* Ga2InSb3 [C2/m, #12]: r²SCAN mean distance from the Sb site to its 4 nearest neighbours 2.758 Å
* AlGa2SbAs2 [Cm, #8]: r²SCAN mean distance from the Sb site to its 4 nearest neighbours 2.630 Å
* HgSbOSe [C2, #5]: PBEsol mean distance from the Sb site to its 4 nearest neighbours 2.290 Å
* Ga3InSb3As [Cm, #8]: r²SCAN mean distance from the Sb site to its 4 nearest neighbours 2.687 Å